Computed values

| compound | symmetry | theory | result |
|---|---|---|---|
| C12H8N6O2S | C2/c | r²SCAN+rVV10 | mean Bader effective charge Q_B of C 0.12 e; mean Bader effective charge Q_B of H 0.10 e; mean Bader effective charge Q_B of O -1.35 e; mean Bader effective charge Q_B of N -0.55 e; mean Bader effective charge Q_B of S 3.71 e |
| C15H8Cl4N2O | P-1 | r²SCAN with spin–orbit coupling | SOC-induced valence-band spin splitting 0.00 meV; valence-band spin-splitting coefficient α 0.00 eV Å; spin splitting Δ_CB 0.00 meV; spin-splitting strength α in the conduction band 0.00 eV Å |
| Ga2 La5 Pd1 | Pbam | r2SCAN | CIELAB lightness L* 81; CIELAB a* -2; CIE b* 4; chroma C* 4 |
| Au2AlSn | R-3m | r2SCAN | density of states at the Fermi level 0.32 per eV per atom |